cubic sodium molybdate (100)
functional: DFT (r2SCAN)
E_surf: 0.52 J/m²

MgO₃Zn₂ [Cc, monoclinic]
functional: DFT (r2SCAN)
crystal density: 4.76 g/cm^3
energy above the convex hull of competing phases: 33 meV/atom
cohesion energy: 4.24 eV/atom

Sr3CuNb2O9 [C2/m]
functional: r²SCAN+U+rVV10
crystal density: 5.67 g/cm^3
energy above the convex hull of competing phases: 5 meV/atom

CsNb₃O₆ [R-3, rhombohedral]
functional: DFT (r2SCAN)
incompressibility: 80 GPa

GaO₂Tl [P-1, triclinic]
functional: hybrid DFT (HSE06)
computed Eg (direct): 2.05 eV
computed band gap in the presence of spin-orbit coupling: 1.31 eV

C₁₂F₂₃Hg [P-1, triclinic]
functional: hybrid DFT (HSE06)
computed band gap Eg: 4.36 eV

Mo₃NTe₃ [R-3, rhombohedral]
functional: DFT (r2SCAN)
formation enthalpy: -0.14 eV/atom

PdS₃₅W₁₈ [P3m1, trigonal]
functional: vdW-DF3-opt2
volume: 17.7 A^3/atom

AgF₆Pd [P-1, triclinic]
functional: DFT (r2SCAN)
incompressibility: 36 GPa

AlAs₄Cs₂Mn₂Zn [C222, orthorhombic]
functional: DFT (r2SCAN)
remark: the magnetic order is undecided
net spin moment: 0.90 μ_B/atom

AsB₃O₆ [C2/c, monoclinic]
functional: DFT (PBEsol)
crystal density: 2.61 g/cm^3
energy above the convex hull of competing phases: 42 meV/atom

BaCaMgMoO₆ (0001) [R3, rhombohedral]
functional: DFT (r2SCAN)
E_surf: 1.11 J/m²

Hf₁₅Li₃₂N₃₁Sc [Cm, monoclinic]
functional: hybrid DFT (HSE06)
computed band gap Eg: 1.88 eV

In₅Pt₃ [I4/mmm, tetragonal]
functional: DFT (r2SCAN)
formation enthalpy: -0.57 eV/atom

MgZnSe2 [Pmn21]
functional: an optimally tuned hybrid (PBE-based)
tuned short-range Hartree–Fock exchange fraction: 41.6 %
⟨r²⟩ − ⟨r⟩² of the Wannier function used for tuning: 2.24 Å²

Cs₄Li₃MgSbTe₃ [C2/m, monoclinic]
functional: r²SCAN+rVV10
net spin moment: 0.00 μ_B/atom

AsMoNa [P6₃/m, hexagonal]
functional: r²SCAN+rVV10
Wulff-shape surface energy Σγ_hkl A_hkl/ΣA_hkl: 0.46 J/m²
flatness of the minimum-surface-energy crystal shape: 1
elongation of the Wulff shape: 2.79
sphericity of the Wulff shape: 0.81
formation energy ΔEf for a 5 nm crystallite: -0.251 eV/atom

HfMgTe₆Y₂ [P-31m, trigonal]
functional: r²SCAN+rVV10
modulus of rigidity: 20 GPa
Young modulus: 49 GPa

Ca₂HfO₄ [Pbam, orthorhombic]
functional: DFT (r2SCAN)
modulus of rigidity: 76 GPa
Young modulus: 192 GPa

Ni₂SbTe [P-6m2, hexagonal]
functional: DFT (PBEsol)
modulus of rigidity: 50 GPa
Young modulus: 131 GPa

AlGa₇Li₅NaSb₂Te₁₂ [P1, triclinic]
functional: DFT (r2SCAN)
incompressibility: 33 GPa

LaP2O2N3 [P21/c]
functional: DFT (r2SCAN)
crystal density: 4.55 g/cm^3
energy above the convex hull of competing phases: -74 meV/atom
cohesion energy: 5.73 eV/atom

Al₂Ca₄GaO₁₀Sc (010) [P2₁/c, monoclinic]
functional: DFT (r2SCAN)
E_surf: 1.42 J/m²

Ba3AuO4 [Pmma], (010) surface
functional: r²SCAN+rVV10
E_surf: 0.68 J/m²

O₄₈SnSr₁₅Ti₁₆ [R3, rhombohedral]
functional: hybrid DFT (HSE06)
formation enthalpy: -3.21 eV/atom

AcAl₉Fe₂ [P6/mmm, hexagonal]
functional: DFT (r2SCAN)
modulus of rigidity: 59 GPa
Young modulus: 145 GPa

FeGe₂Zr (001) [Pbam, orthorhombic]
functional: DFT (r2SCAN)
E_surf: 1.33 J/m²

ordered inverse spinel zinc orthostannate [P4₁22, tetragonal]
functional: DD-r²SCANH with spin-orbit coupling
excess of the smallest direct bandgap over the fundamental bandgap at the DD-r2SCANH level: 0.00 eV

BaS₄W [P2₁/c, monoclinic]
functional: hybrid DFT (HSE06)
computed Eg (direct): 2.62 eV

AlBeO₄V (100) [Pnma, orthorhombic]
functional: the study of adsorption in HSE06+D4 (starting from r²SCAN's structures)
ΔE_ads(NH₃) at the HSE06-D4 level: -1.41 eV

CaCu₂O₃ [Pmmn, orthorhombic]
functional: r²SCAN+U
modulus of rigidity: 34 GPa
Young modulus: 86 GPa

HgIr₂Se₄ (111) [Fd-3m, cubic]
functional: DFT (r2SCAN)
E_surf: 0.81 J/m²